DFT results

Calculations on SnZrI5Cl in P1 with DFT-PBEsol yield a bulk modulus of 14 GPa. Calculations on ZrWB4 in Immm with DFT-r2SCAN yield an elastic Debye temperature of 743.4 K. With DFT-r2SCAN, we obtain for ZrPt4Sn in F-43m a lowest optical phonon at the zone centre (negative if imaginary) of -82.59 cm⁻¹. With r2SCAN+rVV10, we obtain for Ga3AlP2Sb2 in P3m1 (remark: doubtful: it includes the strain energy of another functional's geometry) a formation energy of -0.3 eV per atom. With MACE-MPA-0 (machine-learned potential), we obtain for Ca2HfZrO6 in C2/m a transverse speed of sound in a polycrystal of 3.279 km/s and an elastic Debye temperature of 464.7 K. With DFT-PBEsol, we obtain for Zr2PtPdGe2 in P-6m2 a bulk modulus of 161 GPa. With DFT-PBEsol, we obtain for CaMgTl2BrCl5 in P1 a shear modulus (Hill average) of 10.58 GPa, a Young's modulus (Hill average) of 28.48 GPa, a highest zone-centre vibration of the computed cell of 285.7 cm⁻¹, an energy of mixing from CaMgTl2Cl6 and CaMgTl2Br6 in the R-3 structure of -2.651 meV/atom, a Poisson's ratio (Hill average) of 0.346 and a longitudinal speed of sound in a polycrystal of 3.144 km/s. With DFT (LDA), we obtain for CuIn2 in Fm-3m a density of states within about 0.2 eV of the Fermi level of 0.321 states/eV per atom and a mean Fermi velocity of 12.96 10⁵ m/s. With DFT-HSE06, we obtain for InGaSb2 in P2/m a calculated band gap of 0.0 eV. Experiment gives Ga0.5In0.5Sb (alloy, F-43m) a band gap of 0.43 eV. Calculations on iridium monoboride (IrB) in P4/nmm with BEEF-vdW yield a volume of 11 Å³ per atom. Calculations on gallium sesquioxide (Ga2O3) in R-3 (at a pressure of 9 GPa) with HSE06+BSE yield a refractive index at 589 nm with excitons of 1.992. Experimentally, Ga2O3 (C2/m) at ambient pressure has a refractive index of 1.93. Calculations on BeCdHgZnS4 in Pm with DFT-r2SCAN (remark: without LO-TO splitting) yield a highest zone-center phonon of 501 cm⁻¹.